Calculated properties

Task: estimate the DFT (r2SCAN) result for interstitial O$_{2}$ in low-density a-InGaZnO$_{4}$ (5.24 g/cm³) (at a void-edge site hosting molecular O$_{2}$ (S = 1) at q = 0, neither O coordinated to a metal) (remark: a learned potential made the glass; not checked against measurements, and a related check on crystals missed; one site in one model).
Answer: correlation energy U -0.12 eV

Q: What does hybrid DFT (HSE06) give for interstitial H near the interface of amorphous SiO2 on amorphous InGaZnO4 (1.9 Å into the amorphous InGaZnO4 from interface 2, bonded to 1 O at charge +1, bonded to 1 Zn at charge -1) (remark: one site in one model; the H stays a proton, with its electrons on the stack's own atoms; this method missed its lab check)?
A: The effective correlation energy U for defect charge q = 0 is -1.48 eV.

Task: estimate the DFT (r2SCAN) result for O interstitial in amorphous In-Ga-Zn-O (In:Ga:Zn = 3:1:1) (at a site where it rests at charge 0 as a peroxide ion, with O bonded to Zn at 2.00 Å, In at 2.19 Å, In at 2.21 Å, and O bonded to In at 2.33 Å, In at 2.42 Å, Zn at 2.50 Å, In at 2.55 Å) (remark: a learned potential made the glass; not checked against measurements, and a related check on crystals missed; a single hole may be bound too weakly; one site in one model).
Answer: correlation energy U 0.07 eV

Task: estimate the hybrid DFT (HSE06) result for nitrogen incorporated in place of oxygen in an amorphous oxide of In, Ga and Zn in the atomic ratio 1:2:1 (at an O position whose bonds measured 1.82 and 1.87 Å to Ga and 2.08 Å to In before the defect was introduced) (remark: a learned potential made the glass; not checked against measurements, and a related check on crystals missed; a single hole may be bound too weakly; one site in one model).
Answer: correlation energy U 0.97 eV

Q: What does HISS give for a Si vacancy near the pseudomorphic Si$_{0.5}$Ge$_{0.5}$/Si(001) interface (in the Si$_{0.5}$Ge$_{0.5}$, 0.7 Å away from interface 1, site bonded to 2 germanium and 2 silicon atoms) (remark: one site in one model; the same calculation in HSE06 missed its lab check)?
A: The effective correlation energy U for defect charge q = -1 is 0.38 eV.

Task: estimate the HISS result for nitrogen vacancy near the Al$_{2}$O$_{3}$/Al$_{0.25}$Ga$_{0.75}$N(0001) interface (1.5 Å into Al$_{0.25}$Ga$_{0.75}$N from interface 1, Ga face (0001) of Al$_{0.25}$Ga$_{0.75}$N against Al$_{2}$O$_{3}$, site bonded to 1 Al + 3 Ga) (remark: one site in one model; the defect moves or rebonds away from this site; the same calculation in HSE06 missed its lab check).
Answer: effective correlation energy U for defect charge q = 0 -0.90 eV

Task: estimate the DFT (r2SCAN) result for a Ga vacancy near the interface of Al2O3 on GaN(0001) (0.8 Å into the GaN from interface 1, the Ga face, (0001), of GaN against Al2O3, at a site bonded to 3 N + 1 O) (remark: one site in one model; includes a wider rearrangement of the stack; not converged with the cell's size; the same calculation in HSE06 missed its lab check).
Answer: effective correlation energy U for defect charge q = -2 0.47 eV

Task: estimate the hybrid DFT (HSE06) result for a Si vacancy near the interface of SiO2 on the polar faces of 4H-SiC (model 4) (3.8 Å into the 4H-SiC from interface 2, the C face, (000-1), of 4H-SiC against SiO2, at a site bonded to 4 C) (remark: one site in one model; this method missed its lab check).
Answer: effective correlation energy U for defect charge q = -2 0.45 eV and effective correlation energy U for defect charge q = -3 0.48 eV